DFT results

BEEF-vdW predicts that V$_{5}$Ga$_{2}$C$_{3}$ in R$\bar{3}$m, no. 166 has a N(E) within ~0.4 eV of E$_{F}$ of 0.575 states/eV per atom.

HISS predicts that Ti3Nb2C2N3 in I4/mmm has a N(E) within ~0.4 eV of E$_{F}$ of 0.296 states/eV per atom.